compound; space group; functional; calculated Eg [eV]
monoclinic RbSc5Te8 (rubidium scandium telluride); C2/m; HSE; 0.98
Fr2PbF8; C2/m; HSE; 5.05